## NaTlBi2 (No. 225)
r2SCAN+rVV10 results
magnetization M: 0.0 μ_B/atom